First-principles data

LiClO4 (I-42m) by the RPA on parting layers (on PBE's orbitals, with r2SCAN+rVV10's spacing and relaxation) → RPA exfoliation energy 12.1 meV/Å^2